DFT results

formula, symmetry, system, method, result, experimental value
F12HIr2Na5, "C2, #5", nonmagnetic calculation, r2SCAN meta-GGA, D_calc 4.84 g/cm³; cohesive energy 3.89 eV per atom, -
C2MoZr, "R-3m, #166", -, r2SCAN meta-GGA, D_calc 7.62 g/cm³; energy relative to the most stable decomposition products 103 meV per atom; cohesive energy 7.12 eV per atom; electronic DOS g(E_F) 0.31 per eV per atom, -
O4PaTl, "P-4m2, #115", -, DFT (PBEsol), D_calc 10.43 g/cm³, -
HgNa2Sn, "Cmcm, #63", -, r²SCAN+rVV10, D_calc 5.48 g/cm³; energy relative to the most stable decomposition products 36 meV per atom; cohesive energy 1.87 eV per atom; electronic DOS g(E_F) 0.16 per eV per atom, -
Hf3MoTc2Ge3, Amm2, -, DFT (PBEsol), D_calc 11.86 g/cm³; electronic DOS g(E_F) 0.53 per eV per atom, -
NaBaP, P4/nmm, -, r²SCAN+rVV10, D_calc 3.78 g/cm³; energy relative to the most stable decomposition products 21 meV per atom; cohesive energy 3.28 eV per atom, -
Cs2I4KRb, "R-3m, #166", -, r²SCAN+rVV10, D_calc 3.66 g/cm³; energy relative to the most stable decomposition products 25 meV per atom; cohesive energy 2.87 eV per atom, -
S4SbTl3, "I-43m, #217", -, r²SCAN+rVV10, D_calc 6.36 g/cm³; energy relative to the most stable decomposition products 27 meV per atom; cohesive energy 3.13 eV per atom, "S4SbTl3 (P1): density 6.45 g/cm³ (X-ray density, X-ray diffraction)"